DFT results

1. Ba6NiCu(10-10) slab (P-31c): RPBE hydrogen adsorption energy calculated with the RPBE functional -0.44 eV, RPBE E_ad(CH3) 0.68 eV, ΔE_H* − ΔE_CH3* from RPBE -1.12 eV
2. Gd2Ni2Sn (Immm), (112) surface: RPBE hydrogen adsorption energy calculated with the RPBE functional -0.60 eV, RPBE E_ad(CO) -1.49 eV, ΔE_H* − ΔE_CO* from RPBE 0.89 eV
3. RuCuGa2(110) slab (Fm-3m), slab: large: RPBE hydrogen adsorption energy calculated with the RPBE functional -0.208 eV
4. Pd3S2 (R32), (10-11) surface: RPBE hydrogen adsorption energy calculated with the RPBE functional 0.20 eV
5. HfPd5Si (P4/mmm): RPBE (remark: −0.59 eV on another face) hydrogen adsorption energy calculated with the RPBE functional -0.32 eV
6. Ag2HgGeTe3S (Cm), (010) surface: RPBE (remark: relaxed again to an a axis 9% longer than its try's) hydrogen adsorption energy calculated with the RPBE functional 0.56 eV
7. CrIr5 (C2/m), (001) surface, slab: large: RPBE hydrogen adsorption energy calculated with the RPBE functional -0.515 eV
8. zirconium digermanide(021) slab (Cmcm): RPBE hydrogen adsorption energy calculated with the RPBE functional 0.02 eV